Task: estimate the r2SCAN+rVV10 result for cubic boron arsenide (110) deposited on cubic silicon (110), coincidence cell 2.
Answer: W<sub>sep</sub> 2.28 J/m2, minimum interfacial distance 2.00 Å and interfacial dipole 0.467 eV

Task: estimate the r2SCAN+rVV10 result for cubic germanium (110) deposited on cubic gallium arsenide (110).
Answer: W<sub>sep</sub> 2.10 J/m2, minimum interfacial distance 2.43 Å and interfacial dipole 0.140 eV

Q: What does r2SCAN+rVV10 give for body-centered cubic molybdenum (100) deposited on tetragonal yttrium phosphate (110) (remark: this method failed a lab check: work of separation)?
A: The W<sub>sep</sub> is 1.36 J/m2.

Q: What does r2SCAN+rVV10 give for cubic strontium chloride (111) deposited on trigonal Li<sub>2</sub>CeP<sub>2</sub> (0001)?
A: The W<sub>sep</sub> is 0.229 J/m2, the minimum interfacial distance is 2.68 Å and the interfacial dipole is 0.129 eV.

Task: estimate the r2SCAN+rVV10 result for R-3m CuAlO2(01-12) on F-43m SiGe(110).
Answer: W<sub>sep</sub> 0.779 J/m2, minimum interfacial distance 1.78 Å and interfacial dipole -0.549 eV

Q: What does r2SCAN+rVV10 give for hexagonal holmium (10-11) deposited on orthorhombic yttrium fluoride (010) (remark: this method failed a lab check: work of separation)?
A: The W<sub>sep</sub> is 0.987 J/m2.

Q: What does r2SCAN+rVV10 give for cubic barium stannate (100) deposited on orthorhombic perovskite barium titanate (100)?
A: The W<sub>sep</sub> is 2.77 J/m2, the minimum interfacial distance is 1.97 Å and the interfacial dipole is -3.09 eV.

Q: What does r2SCAN+rVV10 give for cubic barium fluoride (111) deposited on tetragonal germanium dioxide (100), coincidence cell 2?
A: The W<sub>sep</sub> is 0.651 J/m2, the minimum interfacial distance is 1.87 Å and the interfacial dipole is -1.63 eV.

Task: estimate the r2SCAN+rVV10 result for cubic ruthenium aluminide (100) deposited on cubic titanium nitride (100).
Answer: W<sub>sep</sub> 5.40 J/m2, minimum interfacial distance 2.05 Å and contact potential difference 1.46 eV

Task: estimate the r2SCAN+rVV10 result for cubic scandium trialuminide (110) deposited on cubic beryllium sulfide (110) (remark: this method failed a lab check: work of separation).
Answer: W<sub>sep</sub> 0.874 J/m2

Q: What does r2SCAN+rVV10 give for titanium dioxide (112) (I4<sub>1</sub>/amd) deposited on tetragonal copper tungsten sulfide (001)?
A: The W<sub>sep</sub> is 0.296 J/m2, the minimum interfacial distance is 2.96 Å and the interfacial dipole is 0.540 eV.

Task: estimate the r2SCAN+rVV10 result for cubic ceria (110) deposited on cubic strontium titanate (110).
Answer: W<sub>sep</sub> 1.27 J/m2, minimum interfacial distance 2.27 Å and interfacial dipole -1.03 eV

Task: estimate the r2SCAN+rVV10 result for Im-3m Ta(110) on P213 RhSi(110).
Answer: W<sub>sep</sub> 4.30 J/m2, minimum interfacial distance 2.45 Å and contact potential difference -0.171 eV

Task: estimate the r2SCAN+rVV10 result for orthorhombic cobalt monoboride (110) deposited on tetragonal barium orthostannate (001) (remark: this method failed a lab check: work of separation).
Answer: W<sub>sep</sub> 1.23 J/m2

Q: What does r2SCAN+rVV10 give for P-AuBr (001) deposited on antiferroelectric lead zirconate (001)?
A: The W<sub>sep</sub> is 0.335 J/m2, the minimum interfacial distance is 3.02 Å and the interfacial dipole is -0.234 eV.

Q: What does r2SCAN+rVV10 give for cubic lead sulfide (100) deposited on tetragonal thorium oxytelluride (001)?
A: The W<sub>sep</sub> is 0.385 J/m2, the minimum interfacial distance is 3.37 Å and the interfacial dipole is -0.217 eV.

Task: estimate the r2SCAN+rVV10 result for P-3m1 NiTe2(0001) on P6/mmm SrPd5(10-10).
Answer: W<sub>sep</sub> 2.15 J/m2, minimum interfacial distance 2.56 Å and contact potential difference -0.648 eV

Q: What does r2SCAN+rVV10 give for cubic dititanium carbide (100) deposited on cubic ScNiSb (100) (remark: this method failed a lab check: work of separation)?
A: The W<sub>sep</sub> is 2.31 J/m2.

Task: estimate the r2SCAN+rVV10 result for cubic rubidium fluoride (100) deposited on hexagonal silicon nitride (10-10).
Answer: W<sub>sep</sub> 1.47 J/m2, minimum interfacial distance 1.69 Å and interfacial dipole -3.98 eV

Task: estimate the r2SCAN+rVV10 result for P63/mmc PtSb(10-10) on Pnma SrHfO3(001) (remark: this method failed a lab check: work of separation).
Answer: W<sub>sep</sub> 0.672 J/m2

Q: What does r2SCAN+rVV10 give for B1 lanthanum bismuthide (100) deposited on tetragonal calcium hydride chloride (001) (remark: this method failed a lab check: work of separation)?
A: The W<sub>sep</sub> is 0.263 J/m2.

Q: What does r2SCAN+rVV10 give for cubic indium antimonide (110) deposited on tetragonal Sr<sub>4</sub>P<sub>2</sub>O (001)?
A: The W<sub>sep</sub> is 0.506 J/m2, the minimum interfacial distance is 2.79 Å and the interfacial dipole is 1.63 eV.

Task: estimate the r2SCAN+rVV10 result for cubic copper(I) bromide (110) deposited on tetragonal AlInP<sub>2</sub> (112) [zincblende (110)], coincidence cell 2.
Answer: W<sub>sep</sub> 1.15 J/m2, minimum interfacial distance 2.17 Å and interfacial dipole -0.157 eV

Task: estimate the r2SCAN+rVV10 result for orthorhombic lanthanum scandate (001) deposited on α-Ge<sub>3</sub>N<sub>4</sub> (10-10).
Answer: W<sub>sep</sub> 1.98 J/m2, minimum interfacial distance 1.78 Å and interfacial dipole -1.90 eV